Computed values

1. a free-standing (101) film of 6 cation layers cut from rutile (P42/mnm) TiO2, 2×1 cell, with 2 × (O replaced by 2 F) on each face per 50 Å² cell: r2SCAN+rVV10 (remark: not checked against measurements) effective coordination number in cation layer 1 (counted from the surface, mean of both faces) 4.7, effective coordination number in cation layer 2 (counted from the surface, mean of both faces) 5.7, effective coordination number in cation layer 3 (counted from the surface, mean of both faces) 5.9